Calculated properties

r2SCAN+rVV10 predicts that the band of the O-H stretch of OH bonded to Hf and Si (one mode per cell) at the reacting site before the step Hf-O-H* + Zr(NMe2)4 → Hf-O-Zr(NMe2)3* + HNMe2 (earlier: HfCl4 binds at O-H and loses Cl as HCl, then H2O replaces the grafted group's Cl with OH, releasing HCl (three times)) on α-cristobalite SiO2(101) with 4.9 single silanols per nm² (1.6 nm² cell) (remark: not checked against measurements) has an IR band intensity per simulation cell (electric field along the surface normal) of 15 km/mol.